Ga2ZnLu2O7 (10-10) surface (P6_3mc) | r²SCAN | surface energy 1.09 J m-2
Os3Nd2CaSi9 (311) surface (Fmm2) | r²SCAN | surface energy 1.46 J m-2
V6Sc4C9 (001) surface (C2/m) | r²SCAN | surface energy 1.67 J m-2
CsZr2N3 (I4/mmm) | HSE06 | formation energy from the elements -1.25 eV per atom
TiSn4O10 (P-1) | HSE06 | calculated bandgap energy 3.78 eV
Ca3Mg5F16 (P21/c), (31-1) surface | r2SCAN+rVV10 | surface energy 0.64 J m-2
Ni6WHf (P6_3/mmc) | r²SCAN | crystallographic density Dx 12.27 g cm⁻³ | cohesive energy per atom 5.47 eV per atom | total DOS at the Fermi energy 0.857 per eV per atom
Ru2CuO6 (Immm) | r2SCAN+U | mean atomic volume 10.9 Å^3/atom